DFT results

## Li2Ba2SbBi [P-6m2], As substituting for Bi, 1 in 4
r2SCAN+D3(BJ)+SOC results
calculated widest band gap in the vicinity of the Fermi level: 0.669 eV
calculated HOMO-LUMO gap: 0.669 eV

## TlSe-type InGaSe2 [I4/mcm]
TM results
remark: doubtful: it includes the strain energy of another functional's geometry
heat of formation: -0.51 eV per atom

## orthorhombic H2HgNCl [Pmma, #51], atomically thin sheet, thickness of 2 layers
SCAN+rVV10 results
CBM depth below vacuum: 6.42 eV

## orthorhombic HfZr2PtAu2Al3 [Amm2, #38]
r2SCAN meta-GGA results
a-axis length: 4.107 Å
b: 11.68 Å
lattice constant c: 6.795 Å

## orthorhombic Si3CGe2 [C2221, #20], B(C) center, 1 out of 4
vdW-DF3-opt1 results
remark: doubtful: it includes the strain energy of another functional's geometry
ΔE_sub: -0.01 eV

## rhombohedral Pt2Cu4Al9 [R3, #146], Pb(Pt) center (site 2 of 2), 1 out of 4
TM results
remark: doubtful: it includes the strain energy of another functional's geometry
ΔE_sub: 5.48 eV

## orthorhombic CoNi2 [Immm, #71], (001) facet, film 3.7 angstroms in thickness
r2SCAN meta-GGA results
remark: doubtful: it includes the strain energy of another functional's geometry
surface energy per unit area: 2.50 J m-2

## SrSiAs2, (110) film, about 10 Å thick (on the ordered crystal's own axes), with Bi for the outermost As
DFT-LDA results
ionization potential: 4.58 eV

## zinc orthosilicate-V [Imma, #74], Co(Si) center, 1 out of 4
DFT (PBEsol) results
ΔE_sub: 6.51 eV

## monoclinic Ga3Al2As4Sb [Cm, #8], (010) facet, film 8.2 angstroms in thickness
HSE06 hybrid DFT results
ionization potential: 5.43 eV

## tetragonal Fe2PtPdNi2 [P4/mmm, #123]
DFT (PBEsol) results
lowest optical-branch frequency at the BZ center (negative for an imaginary mode): 77.45 1/cm

## trigonal BaLaNi2As2 [P-3m1, #164], Pb(As) center, 1 out of 8
r2SCAN+rVV10 results
ΔE_sub: 2.25 eV

## Ta3V2C5 [R-3m], neutral C vacancy (next to 6 V), 40-atom cell
DFT (PBEsol) results
electronic density of states near the Fermi level (within about 0.4 eV): 0.427 states/eV per atom

## RhPt2B [Pmmn], neutral Pt-on-Rh antisite, 32-atom cell
r2SCAN meta-GGA results
mean outward NN displacement Δr around the defect: 0.041 Å
largest displacement of a host atom: 0.043 Å

## tetragonal Zr3Ti2N5 [I4/mmm, #139], Zr(Ti)[0] center, periodic cell with 50 atoms
HSE06 hybrid DFT results
electronic density of states near the Fermi level (within about 0.4 eV): 0.331 states/eV per atom

## monoclinic InAlBAs3 [Pm, #6]
TM results
remark: doubtful: it includes the strain energy of another functional's geometry
heat of formation: 0.02 eV per atom

## monoclinic Ag8AlGa3 [Cm, #8]
PET-MAD-S 1.6 (machine-learned potential) results
volume: 16.9 Å3/atom

## tetragonal dicobalt germanide [P4/nmm, #129], (001) facet, film 11.7 angstroms in thickness
HSE06 hybrid DFT results
calculated energy band gap: 0.00 eV
measured: bulk Co2Ge (hexagonal, P63/mmc): band gap 0 eV (metallic, no gap)

## monoclinic Sr2Au3Ag [Cm, #8]
r2SCAN meta-GGA results
electronic density of states near the Fermi level (within about 0.4 eV): 0.308 states/eV per atom

## tetragonal Pt3AuZn4 [P4/mmm, #123], (110) facet, film 6.0 angstroms in thickness
WC results
work function: 4.40 eV

## orthorhombic tantalum(IV) selenide [Cmce, #64]
HSE06+D3(BJ) results
calculated energy band gap: 0.00 eV
measured: TaSe2 (2H, P63/mmc): band gap 0 eV (a metal, no gap)

## Sn6Ge5Si [P3m1]
DFT-LDA results
electronic density of states near the Fermi level (within about 0.4 eV): 0.174 states/eV per atom

## tetragonal Sr4IrAu [P4/mmm, #123]
r2SCAN meta-GGA results
electronic density of states near the Fermi level (within about 0.2 eV): 0.209 states/eV per atom

## monoclinic Ga4AlN3P2 [C2, #5], Si(Ga) center (4-fold site), 1 out of 12
r2SCAN meta-GGA results
a-axis length: 10.82 Å
b: 4.873 Å
lattice constant c: 7.641 Å
avg. dopant–NN distance (2 neighbors): 1.792 Å
atomic volume change ΔΩ/Ω_0: -0.686 %

## D03 Fe3Ge, (110) facet, film 8.0 angstroms in thickness
r2SCAN meta-GGA results
electronic density of states near the Fermi level (within about 0.2 eV): 0.713 states/eV per atom
spin polarization near E_F: -45.20 %
largest atomic spin magnetic moment: 2.817 μ_B

## InGaAl2P4 [I-42m], neutral Ga-on-Al antisite, 40-atom cell
AM05 results
calculated widest band gap in the vicinity of the Fermi level: 1.616 eV
calculated HOMO-LUMO gap: 1.616 eV

## V6Ga2C [I4/mmm], (101) surface, 8.8 Å film
HSE06 hybrid DFT results
work function: 4.30 eV

## cubic Mo6PtGa [Pm-3, #200], V(Mo)[0] center, periodic cell with 32 atoms
DFT (PBEsol) results
electronic density of states near the Fermi level (within about 0.4 eV): 0.764 states/eV per atom

## orthorhombic Fe4GaAl3 [Pmmm, #47], Co(Fe) center (next to 8 Al), 1 out of 16
r2SCAN meta-GGA results
remark: doubtful
electronic density of states near the Fermi level (within about 0.4 eV): 0.742 states/eV per atom
spin polarization near E_F: -42.38 %
total magnetization of the cell: 10.74 μ_B
largest atomic spin magnetic moment: 2.102 μ_B

## Hf6CN5 [Cmmm]
PET-MAD-S 1.6 (machine-learned potential) results
remark: without LO-TO splitting
maximum zone-center phonon frequency (no LO-TO splitting): 604 1/cm

## triclinic Sn2Ge5 [P-1, #2], V(Sn)[0] center (next to 3 Ge and 1 Sn), periodic cell with 28 atoms
r2SCAN meta-GGA results
electronic density of states near the Fermi level (within about 0.4 eV): 0.212 states/eV per atom

## rhombohedral Ir2CoGa4 [R-3m, #166], Ir(Ga)[0] center (11-fold site), periodic cell with 28 atoms
r2SCAN meta-GGA results
mean outward NN displacement Δr around the defect: 0.002 Å
largest displacement of a host atom: 0.073 Å